Computed values

## Li2HfTa (space group Pmm2)
RPBE results
calculated Eg: 0.0 eV

## PbSnSe2 (space group R-3m)
PBEsol results
density: 7.341 g/cm3
average nearest-neighbor distance ⟨dNN⟩: 2.997 Å
cell parameter a: 4.260 Å
cell length c: 20.89 Å
average of the 6 shortest interatomic distances from the Se site: 3.014 Å

## Pb6OTe5 (space group C2/m)
PBE results
formation energy per atom: -0.4 eV per atom

## CaPd2Cd (space group Fm-3m)
optB88-vdW results
formation energy per atom: -0.6 eV per atom